Calculated properties

Q: What does r2SCAN+rVV10 give for the band of the symmetric Si-Cl stretch of Cl bonded to Si (mixed with the motion of the slab's own bonds; Si-Si stretch of Si bonded to three Cl and Si; one mode per cell) at the reacting site after the step SiHCl3(g) → SiCl3* + H* (at the two atoms of one dimer (bare Si and bare Si)) on clean 2×1-reconstructed Si(001) surface (2.4 nm² cell) (remark: not checked against measurements; this method's intensities are noisy on Si and Ge, and weak ones by twofold or more; the product may have lower forms; less sure, as it couples to atoms that were held)?
A: The infrared intensity per cell for polarization perpendicular to the surface is 3.5 km/mol.

Task: estimate the optB88-vdW//rev-vdW-DF2 result for the reaction Ti(N(CH3)2)2(C2H5)Cl* → Ti(N(CH3)2)2Cl* + C2H5* on Al-terminated γ-TiAl(110) (remark: this method puts whole depositions too far uphill).
Answer: ΔE of reaction with adsorbates at infinite separation -0.09 eV

Q: What does r2SCAN on HSE06 geometries give for the point defect N_O in zirconium silicate [I4₁/amd] (charge 0, spin 1/2, about Cs symmetry, nucleus: O with 1 Si at 1.63 Å and 2 Zr at 2.13 to 2.27 Å, 3.07 Å from the atom with the most spin, mean of 2 alike) (remark: in a test radical the isotropic part was over 25% off the all-electron value)?
A: The ¹⁷O hyperfine coupling (Axx + Ayy + Azz)/3 is -2.29 MHz and the anisotropic part b of the ¹⁷O hyperfine interaction (A∥ = a_iso + 2b) is -1.78 MHz.

Task: estimate the PBE0-D3(BJ) result for gaseous ZnCl(OiPr).
Answer: electric dipole moment 2.02 D, HOMO eigenvalue -7.74 eV, computed HOMO–LUMO gap 6.62 eV, zero-point vibrational energy 259.7 kJ/mol, S° at T = 298 K 380 J/(mol K) and harmonic frequency of the strongest IR band 1195 cm⁻¹

Q: What does ωB97M-V//PBE0-D3(BJ) give for gaseous PdCl2 (remark: spin-orbit coupling is treated only roughly)?
A: The energy of the BS singlet above the triplet is 18.0 kJ/mol.

Q: What does B2GP-PLYP-D3(BJ)//ωB97X-D3(BJ) give for the gas-phase electron-impact dissociative ionization e + RuO₂F → RuOF⁺ + O + 2e (remark: not checked against measurements)?
A: The minimum energy thermochemically required for the reaction at 0 K is 14.01 eV.

Q: What does PBEsol on HSE06 geometries give for a vacancy of Ge in diamond-cubic Ge [Fd-3m] (at the measured lattice, charge -2, spin 1, about C3v symmetry, nucleus: Ge with 4 Ge at 2.45 to 2.47 Å, 4.27 Å from the atom with the most spin, mean of 6 alike) (remark: the ground state is unsure; probably depends on the cell's size; sensitive to the k-mesh; the isotropic part lacks core polarization)?
A: The ⁷³Ge Fermi contact hyperfine interaction is -2.86 MHz and the ⁷³Ge axial hyperfine parameter b (defined by A∥ = a + 2b) is -0.89 MHz.

Task: estimate the r2SCAN+rVV10 result for the etch step (*O)3SiF + FNO(g) → (*O)2SiF2 + *ONO (FNO breaking the Si-O back bond) on (101)-oriented SiO₂ in the alpha-cristobalite phase with 4.9 surface F atoms per nm² (1.63 nm² cell) (remark: charges from the smooth valence density).
Answer: Bader charge summed over all atoms from the incoming gas in the adsorbed-product configuration -0.47 e

Q: What does ωB97M-V//ωB97X-D3(BJ) give for the gas-phase dissociation Rh(NH2)⁺ → Rh + NH2⁺ (remark: not checked against measurements; a ground state's spin is unsure; an atom's spin-orbit lowering may be too small)?
A: The E_diss at 0 K is 6.33 eV.

Task: estimate the PBEsol ΔSCF on r2SCAN+rVV10 geometries result for a C atom (in C8H8O2Ru; bonded to O and Ru) of reacted tricarbonyl(1,3-cyclohexadiene)ruthenium (split into C8H8O2Ru (on Mo and O) and CO (on Mo)) on Mo(110)-(2×1) with 0.5 ML of O in threefold hollow sites (coverage 0.89 per nm²) (remark: not checked against measurements; other products may be lower).
Answer: core-level C 1s binding-energy shift (relative to C bonded to O and Ru in gaseous Ru(chd)(CO)3, after adding the adsorbate-free surface's work function) -2.00 eV

Task: estimate the rev-vdW-DF2 result for cod adsorbed on Ir(111) (cod: 1,5-cyclooctadiene).
Answer: nearest surface Ir distance from adsorbate C 2.16 Å and longest C-C bond length in the adsorbate 1.53 Å

Task: estimate the ωB97X-D3(BJ) result for the gas-phase ligand exchange Ir(acac)(CO)2 + Al(CH3)3 → Ir(CH3)(CO)2 + Al(acac)(CH3)2 (acac: acetylacetonate).
Answer: activation entropy at 298 K and 1 bar relative to the separated reactants on the singlet surface -191.1 J/(mol K) and ΔZPE‡ (singlet, relative to separated reactants) 4.7 kJ/mol

Q: What does r2SCAN + SOC give for FeSi-type rhodium silicide (remark: not checked against measurements)?
A: The ρλ at constant λ is 78.1 ×10⁻¹⁶ Ω m².

Q: What does PBEsol + Boltzmann transport with a constant relaxation time give for La3 Pt4 Zn4 [Immm] (r2SCAN structure, axes a < b < c) (remark: the same calculation in r2SCAN missed its lab check on Hall coefficients for a constant mean free path; the mean Hall coefficient's sign depends on the scattering that is assumed; so anisotropic that a polycrystal's value can lie far from the mean)?
A: The normal Hall coefficient at 295 K (low field along a, negative for n-type conduction) is 5.84 ×10⁻¹⁰ m³/C, the ordinary Hall coefficient for B ∥ b and ωcτ ≪ 1 at 295 K (RH < 0 for electrons) is -0.377 ×10⁻¹⁰ m³/C, the normal Hall coefficient at 295 K in a weak magnetic field parallel to c (negative for n-type conduction) is -0.044 ×10⁻¹⁰ m³/C and the directionally averaged low-field Hall coefficient R0 at T = 295 K is 1.80 ×10⁻¹⁰ m³/C.

Task: estimate the HSE06 on r2SCAN+rVV10 geometries result for a free-standing Hf₀.₅Zr₀.₅O₂ slab (parent phase: polar orthorhombic Pca21, orientation: (010), cation layers: 6) (polar axis c, Hf and Zr in alternate planes, with 1 HCl taken up on each face per 27 Å² cell) (remark: this method missed its lab check; sensitive to the arrangement of H; the k-mesh can miss a band edge).
Answer: ionization energy from the bulk VBM averaged over both surfaces 9.04 eV

Task: estimate the ωB97M-V//ωB97X-D3(BJ) result for the gas-phase dissociative ionization e⁻ + AlH(NHtBu) → Al(NHtBu) + H⁺ + 2 e⁻ (remark: not checked against measurements).
Answer: minimum energy thermochemically required for the reaction at 0 K 15.08 eV

Q: What does HSE06 ΔSCF on r2SCAN geometries give for the point defect N_O in rutile tin dioxide [P4₂/mnm] (charge -1, atom: O with 3 Sn at 2.01 to 2.10 Å, 2.7 Å from the defect) (remark: such values missed their lab check)?
A: The ΔEB(O 1s) relative to the perfect crystal is -0.78 eV.

Q: What does HSE06 ΔSCF on r2SCAN geometries give for the Ge_Zr-Fᵢ associate in m-zirconia (charge -3, atom: Ge with 3 O at 1.94 to 2.03 Å, part of the defect) (remark: such values missed their lab check)?
A: The Ge 2p core-level binding energy shift relative to substitutional Ge on the Zr site in charge state 0 is -2.39 eV.

Q: What does r2SCAN give for the point defect N_C in 4H-silicon carbide (on the 2b site with 4 Si neighbours at a mean 1.88 Å)?
A: The Bader charge of the N atom in charge state +1 is -2.38 e.

Task: estimate the HSE06 result for interstitial Ru in rhombohedral YOF [R-3m] (remark: a lower state may be missing; less sure for a partly filled d or f shell; the host's gap may be too narrow; this method missed its lab check).
Answer: (3+/2+) charge transition level above the VBM 1.98 eV, (3+/2+) charge transition level below the CBM 4.65 eV, (2+/+) charge transition level above the VBM 4.01 eV, (2+/+) charge transition level below the CBM 2.62 eV, (+/0) charge transition level above the VBM 4.66 eV and (+/0) charge transition level below the CBM 1.97 eV

Task: estimate the ωB97M-V/SMD//B3LYP-D4 result for the Si(NH₂)(OH)₂-N(SiH₃)₂ + HF reaction in water (Si–N bond breaking, silicon nitride cluster model) (3 further explicit waters, etchant at 1 mol/L, associative path) (remark: this method missed its lab check; in ωB97M-V/SMD it lies below a neighboring minimum, so is no barrier from that side).
Answer: Gibbs free energy of the second transition state (H transfer) relative to the separated reactants at 25 °C 39.6 kJ/mol and Gibbs free energy change at 25 °C from the separated reactants to the third transition state (2 H transfers) 43.5 kJ/mol

Q: What does r2SCAN+rVV10 give for the reaction HfI4 → HfI3* + I* at a full inhibitor layer of pyridine (bound by pyridine → C5H4N* + ½ H2; 4.7 per nm²), less one molecule per cell, on bare tungsten(110) (1.48 nm² cell) (remark: the inhibitors move aside, over an unknown barrier)?
A: The transition-state Bader charge of the reacting Hf atom is 2.22 e and the transition-state Bader charge of the reacting I atom is -0.39 e.

Q: What does r2SCAN+rVV10 give for lone potassium atom on a free-standing one-layer 1H-MoSe₂ membrane with a small pore of two neighbouring missing Se columns (remark: not checked against measurements)?
A: The energy barrier for passing through the monolayer from the landing site is 1.78 eV.

Q: What does r2SCAN-D4//PBE0-D3(BJ) give for the gas-phase reaction MoO2Cl2(AsH3) → MoO2Cl2 + AsH3 (remark: this method missed its lab check)?
A: The ΔH_diss(298 K) of the bond is 6.2 kJ/mol.